[DFT (PBEsol)] ordered K0.5Na0.5Ta0.5Nb0.5O3 [Pmmm, no. 47]: average nearest-neighbor distance around Na (CN = 12) = 2.798 Å
[DFT (PBEsol)] ordered Na0.5Li0.5Nb2O5 [C2/m, no. 12]: average nearest-neighbor distance around Na (CN = 12) = 2.797 Å, average nearest-neighbor distance around Li (CN = 12) = 2.793 Å